At the r2SCAN meta-GGA level, Cu1 Ge1 Rh2 (space group Fm-3m) shows a lowest zone-center optical phonon frequency (negative if imaginary) of 178.0 cm^-1. At the r2SCAN meta-GGA level, Ge1 Ni2 Si5 Sr2 (space group Amm2) shows a lowest zone-center optical phonon frequency (negative if imaginary) of 109.1 cm^-1. According to r2SCAN meta-GGA, PdAgC2 (space group P63/mmc) has a formation energy from the elements of 1.7 eV/atom. At the r2SCAN+D3(BJ) level, Pt1 S6 Sn1 Zr1 (space group P3m1) ([11-20]–[1-100] shear strain: +0.75%) shows a ΔE vs. the undeformed cell of 0.228 meV atom⁻¹ and a shear stress of 0.457 GPa.